First-principles data

rhombohedral Sn₇Ge₆Si in #160
functional: LAK
density of states within about 0.4 eV of the Fermi energy: 0.047 states/eV per atom

NbW3Se5Te3 in P3m1, +3% uniaxial strain along [0001], other dimensions held
functional: MGGAC
remark: doubtful: the run may have ended in a false, metastable or unconverged electronic or spin state
density of states within about 0.4 eV of the Fermi energy: 0.239 states/eV per atom

orthorhombic Ga₆Co₅V in #71, (010)-plane biaxial strain: +3%, cell clamped out of plane
functional: r²SCAN
density of states within about 0.4 eV of the Fermi energy: 0.508 states/eV per atom
spin polarization near the Fermi level: 1.85 %
largest on-site spin moment: 1.778 μ_B

rhombohedral Rh₆W₇ in #166
functional: MS-B86bl
density of states within about 0.4 eV of the Fermi energy: 0.717 states/eV per atom

orthorhombic NiSi in #47
functional: r²SCAN
density of states within about 0.4 eV of the Fermi energy: 0.359 states/eV per atom
ΔE vs. Pmmn order: 160.8 meV/atom

monoclinic AlZn₂AgLa₄ in #12, ordered, space group R3̄m
functional: r²SCAN
density of states within about 0.4 eV of the Fermi energy: 0.859 states/eV per atom

triclinic Fe₉O₁₀ in #2
functional: MVS
remark: not the ground state
density of states within about 0.4 eV of the Fermi energy: 0.410 states/eV per atom
spin polarization near the Fermi level: -100 %
largest on-site spin moment: 3.846 μ_B

orthorhombic Mo₃TaTe₈ in #44
functional: r²SCAN
density of states within about 0.4 eV of the Fermi energy: 0.345 states/eV per atom

rhombohedral NpB₂Ge in #166
functional: HSE
density of states within about 0.4 eV of the Fermi energy: 0.286 states/eV per atom
spin polarization near the Fermi level: 8.71 %
largest on-site spin moment: 3.481 μ_B

monoclinic Bi₄CrTe₇ in #12, under biaxial strain of +1.6% in the (010) plane
functional: LDA
density of states within about 0.4 eV of the Fermi energy: 0.300 states/eV per atom
spin polarization near the Fermi level: 41.74 %
largest on-site spin moment: 3.191 μ_B

monoclinic AgGe₂Te₃ in #15, under biaxial strain of +1% in the (010) plane
functional: LDA
density of states within about 0.4 eV of the Fermi energy: 0.459 states/eV per atom

orthorhombic PtTaSi in #62
functional: vdW-DF-cx
density of states within about 0.4 eV of the Fermi energy: 0.529 states/eV per atom